First-principles data

an isolated neutral S–Sn atom pair (lowest-lying state found, classical elastic scattering, repulsive part of the interaction, vs. relative kinetic energy) was studied in scalar-relativistic LDA (remark: not checked against measurements), where its momentum-transfer cross section at 100 eV equals 4.07 Å², its momentum-transfer cross section at 300 eV equals 2.46 Å², its momentum-transfer cross section at 1000 eV equals 1.30 Å² and its momentum-transfer cross section at 3000 eV equals 0.628 Å². Within r2SCAN on r2SCAN+rVV10 geometries, Zr-for-Al substitution at the (21-30) 180° domain wall of wurtzite-structure AlN (kinked IDB*, kink spacing 2½ cells, migrating by kink motion, charge state +1, one defect per 82 Å² of wall) (remark: not checked against measurements; uncorrected for its images' field, which can attract the wall) is found to have an E_bind (defect–wall, positive when attractive) of 0.043 eV and a magnitude of the energy change of the defect from one domain to the other of 0.000 eV. Within scalar-relativistic Hartree-Fock, an isolated neutral Ar–Pb atom pair (lowest electronic state found, relative to the separated-atom limit) (remark: not checked against measurements) is found to have an interatomic potential at 0.3 Å of 8562.4 eV, an interatomic potential at 0.35 Å of 5787.6 eV, an interatomic potential at 0.4 Å of 4023.7 eV, an interatomic potential at 0.45 Å of 2867.2 eV, an interatomic potential at 0.5 Å of 2097.2 eV and an interatomic potential at 0.6 Å of 1204.3 eV. Migration of the O interstitial in beta-Si3N4 (path: the lowest for long-range travel along one line, charge -2) was studied in DFT (r2SCAN) (remark: not checked against measurements), where its barrier height for migration equals 0.56 eV. The reaction SiH(NMe2)3 → Si(NMe2)3* + H* (SiH(NMe2)3 = tris(dimethylamino)silane) at a full inhibitor layer of butanethiol (bound by BuSH → C4H9* + S* + ½ H2; 2.7 per nm²), less one molecule per cell, on bare (110) face of tungsten (1.48 nm² slab cell, gas phase at 10 Pa) was studied in transition-state theory on optB88-vdW//r2SCAN+rVV10 (remark: not checked against measurements; assumes that the H is carried off; the inhibitors move aside, over an unknown barrier; with estimated vibrations), where its log10 of net reaction events per site per second at 150 °C, disregarding competing reactions equals 4.3, its log10 of net reaction events per site per second at 250 °C, disregarding competing reactions equals 4.3 and its log10 of net reaction events per site per second at 350 °C, disregarding competing reactions equals 4.2. An O atom (bonded to C, and to Si of the surface; O-C 1.31 Å, O-surface Si 1.83 Å) of intact adsorbed W(CO)6 on clean Si(100)-p(2×2) with buckled dimers (adsorbed at a surface density of 0.85 × 10¹⁴ per cm²) was studied in PBEsol ΔSCF on r2SCAN+rVV10 geometries (remark: its lab check passed, but had no case like this; at best metastable, as a reacted form is lower; less sure, as electrons probably drifted into a level that the hole pulls down), where its BE(O 1s) relative to E_vac of the surface prior to adsorption (single-line experimental calibration) equals 537.26 eV. Within PBEsol (partly with r2SCAN force constants) + T-matrix and Boltzmann transport, a Ga-for-C substitution in 4H-SiC (hexagonal C position in the 4H lattice, charge q = +1, 2 unpaired e⁻, free-carrier scattering omitted, defects at 1E20/cm3) (remark: the same calculation in r2SCAN missed its lab check on dopants that give free carriers; the defect's scattering is probably a little low; leaves out scattering by the defect's spin or reorientation; from a small supercell, whose images affect the defect strongly; sensitive to a small gap between the defect's levels) is found to have a mean defect scattering rate of 2 THz phonons of 2.2 ns⁻¹, a mean defect scattering rate of 3 THz phonons of 27 ns⁻¹, a mean defect scattering rate of 4 THz phonons of 520 ns⁻¹, a mean defect scattering rate of 6 THz phonons of 220 ns⁻¹, a mean defect scattering rate of 8 THz phonons of 200 ns⁻¹ and a mean defect scattering rate of 12 THz phonons of 150 ns⁻¹. the Pd vacancy on Pd/Si-terminated Fe2P-type Pd2Si(10-10) (ideal cut, lowest-energy termination) was studied in RPBE + transition-state theory with r2SCAN vibrations (remark: the same calculation in r2SCAN missed its lab check on pure metals' adatoms; the vibrations may not be converged with the k-points; a lower path may exist; the crystal distorts easily, so it may depend on the cell; may be far off, as the crystal is nearly unstable), where its log₁₀(D⊥ / cm² s⁻¹) of the defect at 300 °C, perpendicular to [001] equals -11.7, its log10 of the surface-layer thickness–diffusivity product for mass transport (δD, cm^3 s^-1), 100 °C, across [001], at exact stoichiometry equals -31.7, its log10 of the surface-layer thickness–diffusivity product for mass transport (δD, cm^3 s^-1), 300 °C, across [001], at exact stoichiometry equals -24.1 and its log10 of the surface-layer thickness–diffusivity product for mass transport (δD, cm^3 s^-1), 400 °C, across [001], at exact stoichiometry equals -22.1. gaseous CF2BrCF2Br (name: 1,2-dibromotetrafluoroethane) was studied in r2SCAN-D4//ωB97X-D3(BJ), where its IP_ad equals 10.21 eV. the elementary step CHOH* + * → COH* + H* on tetragonal MoSi2(112) with Si termination was studied in harmonic transition-state theory on RPBE//rev-vdW-DF2, where its log10 of the reverse rate coefficient in s⁻¹ per surface site at 300 °C, for unit coverages of the reacting species equals 3.2. tetragonal (P42/nmc) ZrO2 with Ba on 3.12% of the cation sites and compensating vacancies on 1.56% of the O sites (stress-free, one quasi-random Zr31BaO63 cell) was studied in DFT (r2SCAN) (remark: not checked against measurements), where its shortest pseudocubic lattice parameter equals 5.119 Å, its intermediate pseudocubic lattice parameter equals 5.120 Å and its longest pseudocubic lattice constant equals 5.244 Å. an isolated neutral Kr–Re atom pair (lowest electronic state found, interaction energy divided by the bare nuclear Coulomb repulsion) was studied in scalar-relativistic r2SCAN (remark: not checked against measurements; lacks spin-orbit coupling, which matters here), where its screening function of the repulsive pair potential at 3 Å equals 1.82e-05, its screening function of the repulsive pair potential at 3.25 Å equals 9.97e-06, its screening function of the repulsive pair potential at 3.5 Å equals 5.09e-06 and its screening function of the repulsive pair potential at 3.75 Å equals 2.21e-06.